Calculated properties

single Cu adatom at a B-type step on Cu(111) with Al in every other edge site by transition-state theory on PBEsol with r2SCAN+rVV10's prefactor (remark: the same calculation in r2SCAN+rVV10 missed its lab check on barriers; the added element's arrangement is assumed; the prefactor is assumed, and may be tenfold off; only a scale, as the barrier is under 3 kT) → step-edge exchange rate per path for adatom descent at 250 °C 2.2e+11 s⁻¹, step-edge exchange rate per path for adatom descent at 400 °C 3.6e+11 s⁻¹
CH3NC adsorbed on Ru(0001) by rev-vdW-DF2 → net Bader charge of the adsorbate -0.53 e, change in work function due to adsorption of one adsorbate per 1.02 nm² -0.45 eV, highest harmonic vibrational frequency of the adsorbate 3039 cm⁻¹
aqueous conversion of [Fe(NH3)2(OH)(H2O)3]²⁺ (octahedral, sextet) to [Fe(NH3)2(OH)(H2O)2]²⁺ (trigonal bipyramidal, sextet), balanced with H2O(l) by LC-ωPBE-D3(BJ)/SMD//B3LYP-D4 with no outer waters (remark: not checked against measurements) → standard Gibbs free energy change at 25 °C 16.7 kJ/mol
otherwise H-passivated Si(110) surface, reaction SiH2CH3* + H* → SiH2* + CH4(g) (elimination from an adsorbed fragment; the group's CH3 leaves with the other site's H) at two bonded surface atoms (Si-SiH2CH3 and Si-H), 1.25 nm² surface cell by r2SCAN+rVV10 (remark: other bonds change too; the path's product lies well above the lowest) → reaction-induced change in the cell's outward surface dipole, with any gaseous byproduct removed, relative to the surface before the step -0.07 e Å
polar orthorhombic (Pca21) ZrO2, (111) film at +2% biaxial strain, lowest unconstrained path found for polarization reversal in 32 formula units by r²SCAN (remark: not checked against measurements) → polarization switching barrier 24.4 meV per formula unit
single Mo atom on freestanding GaSe monolayer with one Se vacancy in the top Se layer by r2SCAN+rVV10 (remark: not checked against measurements; the top is a crossing of two electronic states; leaving the opening costs more) → activation energy for penetration of the sheet from its lowest-energy site 4.12 eV
a-Al2O3 with an OH site density of 7.2 sites/nm², reaction O-H* + Mo(NtBu)2(NMe2)2 → O-Mo(NtBu)2(NMe2)* + HNMe2 (Mo(NtBu)2(NMe2)2 = bis(tert-butylimido)bis(dimethylamido)molybdenum) at a full inhibitor layer of acetylacetone (enol) (bound by Hacac + OH* → C5H7O2* + H2O; 3.6 per nm²), less one molecule per cell,, 1.11 nm² periodic slab, gas held at 10 Pa by transition-state theory on HSE06-D3(BJ)//r2SCAN+rVV10 (remark: not checked against measurements; a lower path may exist; crowded by its periodic images; one patch of a glass that a learned potential made; the slab has a lower form; with estimated vibrations) → Arrhenius parameter Ea for the rate constant from the adsorbed state at 250 °C 2.10 eV, log10 of the rate constant from the adsorbed state in s⁻¹ at 250 °C -11.8
amorphous InGaZnO4 of low density (5.53 g/cm³), O atom (bonded to 1 In and 2 Ga; 2.55 Å from the defect) at an O vacancy (charge +2; the missing O was bonded to 2 Ga and 3 Zn; nearest metals Zn at 2.1 Å, Ga at 2.2 Å, Zn at 2.4 Å, Zn at 2.4 Å and Ga at 2.8 Å) by LAK on r2SCAN geometries (remark: such values missed their lab check; a learned potential made the glass; includes a lasting rearrangement of the glass) → C_Q (e²qQ/h) of ¹⁷O 4.69 MHz
wurtzite-type GaN(0001) layer contacted on both sides by grounded CoAl(110) electrodes, tFE = 8 cation layers, CoAl (CsCl type) strained to match the FE, single domain, abrupt metal/FE interfaces by spin-polarized r2SCAN+rVV10 on geometries relaxed without spin (remark: the same calculation in HSE06 missed its lab check; sensitive to spin; in GaN, electron barriers came out too high and hole barriers too low) → Φn (P pointing away from the interface) 0.44 eV, electron injection barrier at the electrode to which the polarization points 1.46 eV, p-type SBH (polarization away from the interface) 1.86 eV, Schottky barrier for holes ΦBp (P toward the contact) 0.84 eV
gas-phase reaction IrCp(CO)(NCMe) → IrCp(NCMe) + CO, NCMe: acetonitrile by PBE0-D3(BJ) → d(Ir-C) to the leaving ligand in the reactant 1.819 Å, cumulative Wiberg-Mayer bond order of the leaving ligand to the remaining fragment 1.28, compliance-based force constant of the bond that breaks 468 N/m, net Bader charge on the leaving group in the reactant -0.27 e, vertical bond dissociation energy, electronic energy only 322 kJ/mol
CCHCHCHCC* dissociation to CHCHCHC* + C2* on Al3Ti(110)-Al by harmonic transition-state theory on r2SCAN+rVV10//rev-vdW-DF2 (remark: the same calculation in rev-vdW-DF2 missed its lab check on barriers; the barrier may be too low, as DFT didn't follow the whole path) → 200 °C forward rate constant, log10(k/s⁻¹) 2.8, 300 °C forward rate constant, log10(k/s⁻¹) 4.6, 400 °C forward rate constant, log10(k/s⁻¹) 6.0, log₁₀(k_−1/s⁻¹), reverse step, per site with θ = 1 for each reacting adsorbate, T = 300 °C 3.5
a-Si3N4 with 4.3 NH2/nm² and 4.3 NH/nm², reaction [CHO2]* + Ru(tmm)(CO)3 → [CHO2]Ru(tmm)(CO)2* + CO (Ru(tmm)(CO)3 = tricarbonyl(trimethylenemethane)ruthenium) at a full inhibitor layer of HCOOH (bound by HCOOH + NH2* → CHO2* + NH3; 4.3 per nm²), 1.16 nm² surface unit cell by r2SCAN+rVV10 (remark: not checked against measurements; its edge-sharing tetrahedra may be unusually reactive; one patch of a glass that a learned potential made; the slab has a lower form) → reaction energy from the separated reactants to the adsorbed products 0.68 eV, reaction energy from the separated reactants to the separated products 0.91 eV